Task: estimate the HSE03 result for a sheet of BiSbSe2Te (R3m) (3 layers) (remark: doubtful: the run may have ended in a false, metastable or unconverged electronic or spin state).
Answer: IP 5.6 eV

Q: What does GGA-PBEsol give for the (11-20) surface of Ge3C (P3m1) (7.2 Å film)?
A: The IP is 4.4 eV.

Task: estimate the HSE06+D3(BJ) result for a (010)-oriented In2GaAsSb2 surface (Imm2) (13.3 Å film).
Answer: IP 4.8 eV

Q: What does PBE0@PBE give for a (111)-oriented surface of vacancy-ordered double perovskite rubidium hexabromostannate(IV) (Fm-3m) (12.3 Å film)?
A: The IP is 7.6 eV.